Computed values

Task: estimate the r2SCAN on HSE06 geometries result for a complex of Be substituting for Ga and Ge substituting for Ga (Be_Ga–Ge_Ga) in β-gallium oxide (charge +1, spin 1/2, on the Ga site with 4 O at a mean 1.84 Å and the Ga site with 4 O at a mean 1.84 Å, about C1 symmetry, nucleus: Ga with 6 O at 1.91 to 2.09 Å, 2.09 Å from the atom with the most spin).
Answer: ⁶⁹Ga quadrupole coupling constant -18.0 MHz and ∫(ρ↑ − ρ↓) dV over the atom's Voronoi cell -0.007 electrons

Q: What does HSE06 hybrid DFT give for a complex of Ca substituting for Ga and Fe substituting for Ga (Ca_Ga–Fe_Ga) in hexagonal gallium nitride (charge +1, spin 5/2, about Cs symmetry, nucleus: Ga with 4 N at 1.94 to 1.97 Å, 3.17 Å from the atom with the most spin, mean of 2 alike) (remark: the ground state is unsure)?
A: The ⁶⁹Ga quadrupole coupling constant is 7.91 MHz, the asymmetry parameter η is 0.69, the ∫(ρ↑ − ρ↓) dV over the atom's Voronoi cell is 0.009 electrons, the l = 0 projected spin population in the atom's PAW sphere is 0.002 electrons, the site-projected net spin of p character (PAW sphere) is 0.005 electrons and the atomic d spin population ρ_d (PAW sphere) is 0.003 electrons.